HSE06 gives Ga$_{2}$AsSb (P-4m2) (+1.5% biaxial strain in the (001) plane) a calculated smallest direct gap of 0.690 eV. Measurements on unstrained GaAs0.5Sb0.5 (alloy, F-43m) find a band gap of 0.81 eV.